{"compound": "the reaction RuO4* → RuO3* + O* on Ru(10-15) precovered with 14.8 H per nm²", "system": "1.35 nm² cell", "method": "optB88-vdW//rev-vdW-DF2", "remark": "the same calculation in rev-vdW-DF2 missed its lab check on clean surfaces' barriers; the layer has a lower arrangement that the search missed; further bonds break past the saddle", "apparent activation barrier, referenced to the gas-phase reactant [eV]": -4.07, "change in transition-state energy from the clean surface, with both energies relative to the gas [eV]": 2.38}
{"compound": "step Ir(acac)3* → Ir(acac)2* + acac* on the (111) face of iridium precovered by 3.7 CH3 adsorbates per nm²", "system": "1.61 nm² cell, acac: acetylacetonate", "method": "r2SCAN+rVV10//rev-vdW-DF2", "remark": "the same calculation in rev-vdW-DF2 missed its lab check on clean surfaces' barriers; any barrier to entering the layer is left out; DFT didn't follow the whole path", "apparent activation barrier, referenced to the gas-phase reactant [eV]": -0.90}
{"compound": "Rh(acac)3(ads) → Rh(CH3C(O)CHC(CH2)O)(acac)2(ads) + H(ads) on acac-precovered Rh(211) (1.1 acac/nm²)", "system": "1.78 nm² cell, acac: acetylacetonate", "method": "optB88-vdW//rev-vdW-DF2", "remark": "the same calculation in rev-vdW-DF2 missed its lab check on clean surfaces' barriers; the barrier may be too high, as the path starts above the reactants' lowest state; any barrier to entering the layer is left out", "apparent activation barrier, referenced to the gas-phase reactant [eV]": -1.91}
{"compound": "the reaction Mo((CH3)3CN)2Cl2* → Mo(CH3C(CH2)(CH3)N)((CH3)3CN)Cl2* + H* on Mo(110) precovered with 9.1 CO per nm²", "system": "1.75 nm² cell", "method": "optB88-vdW//rev-vdW-DF2", "remark": "the same calculation in rev-vdW-DF2 missed its lab check on clean surfaces' barriers; the surface itself rearranges; the layer rearranges into a higher form than its reference, and a lower one may exist; any barrier to entering the layer is left out", "apparent activation barrier, referenced to the gas-phase reactant [eV]": -1.50}